| formula | symmetry | case | theory | remark | result |
|---|---|---|---|---|---|
| TaN | P-6m2 | K on Ta's site, rich limits set by the pure elements or spontaneous vacancies, ignoring other compounds | r2SCAN meta-GGA | not checked against measurements; a structure wasn't relaxed in its final electronic state | solution energy (Ta-rich, K from bulk K) 7.05 eV; solution energy (N-rich, K from bulk K) 4.40 eV |
| diniobium nitride | #162 | interstitial Au atom | RPBE on r2SCAN geometries | not checked against measurements; a lower, disordered structure isn't counted | solution energy (against bulk Au) 6.46 eV |
| AlMo3 | #223 | K replacing Mo, chemical-potential range limited by precipitation of the pure elements or by vacancies forming spontaneously, without other compounds as competing phases | optB86b-vdW on r2SCAN geometries | not checked against measurements | solution energy (Mo-rich, K from bulk K) 6.63 eV; solution energy (Al-rich, K from bulk K) 6.32 eV |
| niobium trialuminide | #139 | Si replacing Nb | PBEsol on r2SCAN geometries | not checked against measurements | solution energy (against bulk Si and bulk Nb) 3.75 eV |
| an extra In atom in amorphous Ta3N5 | - | charge +1, Fermi level at mid-gap, mean over cells' lowest sites | PBEsol on r2SCAN geometries | not checked against measurements; a learned potential made the glass; charge or spin leaves the guest in some cells | solution energy (against bulk In) -0.62 eV; solution energy (against a free In atom) -3.35 eV |
| excess Ga atom in non-crystalline La2Si2O7 | - | q = +2, EF = Eg/2 above the VBM, average of the lowest-energy sites of all cells | DD-PBE0 on r2SCAN geometries | not checked against measurements; a learned potential made the glass | solution energy (against a free Ga atom) -2.49 eV |
| rhenium | #194 | substitutional Pt impurity | r2SCAN meta-GGA | not checked against measurements | solution energy (against bulk Pt) -0.76 eV |
| non-crystalline SiOₓ of composition x = 1.75 (Si40O70 cell) | - | one He atom, most stable site in a single supercell, center 3.09 Å from the nearest unperturbed host atom, shortest guest–host distance d(He–O) = 3.10 Å | r2SCAN on r2SCAN+rVV10 geometries | not checked against measurements; the glass is a bond-switching model | solution energy (from the free gas, negative if bound) -0.01 eV |